First-principles data

Task: estimate the RPBE on r²SCAN+rVV10 geometries result for isolated Mo atom on suspended pristine bilayer SiO2 (hexagonal) (remark: the same calculation in r2SCAN+rVV10 missed its lab check).
Answer: binding energy (at its deepest site, against the free atom, positive if bound) -0.17 eV and energy relative to the free atom (at the transition state for passing through) 1.87 eV

Q: What does RPBE on rescaled r²SCAN geometries give for a pair of nitrogen interstitials in Cu [Fm-3m, No. 225] (108-site supercell) (remark: not checked against measurements)?
A: The binding energy (of the most stable configuration found, positive if they attract) is 0.139 eV.

Q: What does PBEsol on rescaled r²SCAN geometries give for a pair of hydrogen interstitials in Ru [P63/mmc, No. 194] (96-site supercell, 5.16 Å apart, sharing no host neighbours, each H beside 6 Ru) (remark: not checked against measurements)?
A: The binding energy (positive if they attract) is -0.005 eV.

Q: What does RPBE on r²SCAN+rVV10 geometries give for a single Ti atom on free-standing graphene with a mono-H-terminated divacancy (4 rim atoms, one H each) (remark: the same calculation in r2SCAN+rVV10 missed its lab check)?
A: The binding energy (at its deepest site, against the free atom, positive if bound) is 2.14 eV, the energy relative to the free atom (at the transition state for passing through) is -1.70 eV, the energy relative to an adatom on the pristine sheet (at its deepest site) is -1.02 eV and the energy relative to an adatom on the pristine sheet (at the transition state for passing through) is -0.58 eV.